First-principles data

Compound, Symmetry, Method, Result
BiMg₂InO₆, "R3, rhombohedral", r2SCAN, "electron mass in the lightest direction 0.37 mₑ; electron mass in the heaviest direction 0.38 mₑ; density-of-states mass of the electrons 0.36 mₑ; electrons' distance to the next band at their edge 4.15 eV; electrons' least distance to the next band, among the states near their edge 4.06 eV; hole mass in the lightest direction 3.58 mₑ"
Al₄SiTe₄, "I4̄, tetragonal", PBE, "electron mass in the lightest direction 0.37 mₑ; electron mass in the heaviest direction 0.72 mₑ; density-of-states mass of the electrons 0.80 mₑ; electrons' distance to the next band at their edge 0.51 eV; electrons' least distance to the next band, among the states near their edge 0.14 eV; hole mass in the lightest direction 0.59 mₑ"
GaSn₂Br₄Cl, "I4/mcm, tetragonal", r2SCAN, "electron mass in the lightest direction 0.66 mₑ; electron mass in the heaviest direction 1.23 mₑ; density-of-states mass of the electrons 2.53 mₑ; electrons' distance to the next band at their edge 0.17 eV; electrons' least distance to the next band, among the states near their edge 0.00 eV; hole mass in the lightest direction 1.49 mₑ"
Tl₂YSbS₄, "P2/c, monoclinic", r2SCAN, "electron mass in the lightest direction 0.40 mₑ; electron mass in the heaviest direction 0.69 mₑ; density-of-states mass of the electrons 0.86 mₑ; electrons' distance to the next band at their edge 0.22 eV; electrons' least distance to the next band, among the states near their edge 0.00 eV; hole mass in the lightest direction 0.32 mₑ"
pyrochlore Mn₂In₂O₇, -, r2SCAN, "electron mass in the lightest direction 0.42 mₑ; electron mass in the heaviest direction 0.42 mₑ; density-of-states mass of the electrons 0.26 mₑ; electrons' distance to the next band at their edge 0.90 eV; electrons' least distance to the next band, among the states near their edge 0.84 eV; distance from the electrons' edge to the other spin's 0.89 eV"
GeBr₂, "Pbcn, orthorhombic", r2SCAN, "electron mass in the lightest direction 0.36 mₑ; electron mass in the heaviest direction 0.44 mₑ; density-of-states mass of the electrons 0.40 mₑ; electrons' distance to the next band at their edge 0.29 eV; electrons' least distance to the next band, among the states near their edge 0.16 eV; hole mass in the lightest direction 0.42 mₑ"
Th₂SnN₂S₂, "R3̄m, rhombohedral", r2SCAN, "electron mass in the lightest direction 0.66 mₑ; electron mass in the heaviest direction 6.29 mₑ; density-of-states mass of the electrons 2.96 mₑ; electrons' distance to the next band at their edge 0.86 eV; electrons' least distance to the next band, among the states near their edge 0.68 eV; hole mass in the lightest direction 0.35 mₑ"
AuI, "P4₂/ncm, tetragonal", r²SCAN+D4, "electron mass in the lightest direction 0.42 mₑ; electron mass in the heaviest direction 0.57 mₑ; density-of-states mass of the electrons 1.37 mₑ; electrons' distance to the next band at their edge 0.09 eV; electrons' least distance to the next band, among the states near their edge 0.00 eV; hole mass in the lightest direction 0.43 mₑ"
RbHg₂AsBr₂, "P4̄m2, tetragonal", r2SCAN, "electron mass in the lightest direction 0.11 mₑ; electron mass in the heaviest direction 0.27 mₑ; density-of-states mass of the electrons 0.14 mₑ; electrons' distance to the next band at their edge 2.28 eV; electrons' least distance to the next band, among the states near their edge 2.18 eV; distance from the electrons' edge to the other spin's 0.00 eV"
KRhO₂, "R3̄m, rhombohedral", r2SCAN, "electron mass in the lightest direction 1.10 mₑ; electron mass in the heaviest direction 1.78 mₑ; density-of-states mass of the electrons 4.14 mₑ; electrons' distance to the next band at their edge 1.03 eV; electrons' least distance to the next band, among the states near their edge 0.81 eV; hole mass in the lightest direction 5.41 mₑ"
CuAsTe2, P63mc, PBE, "electron mass in the lightest direction 0.07 mₑ; electron mass in the heaviest direction 0.22 mₑ; density-of-states mass of the electrons 0.37 mₑ; electrons' distance to the next band at their edge 0.99 eV; electrons' least distance to the next band, among the states near their edge 0.72 eV; hole mass in the lightest direction 0.56 mₑ"
LiCuHfS3, Cmc21, r2SCAN, "electron mass in the lightest direction 0.25 mₑ; electron mass in the heaviest direction 5.92 mₑ; density-of-states mass of the electrons 1.26 mₑ; electrons' distance to the next band at their edge 0.09 eV; electrons' least distance to the next band, among the states near their edge 0.00 eV; hole mass in the lightest direction 0.31 mₑ"